First-principles data

HSE predicts that CsYCdS3 in #63 has a calculated minimum direct energy gap of 3.84 eV.
HSE gives Ca11As4Se5 in #2 a calculated minimum direct energy gap of 0.99 eV and a calculated energy gap including spin-orbit interaction of 0.98 eV.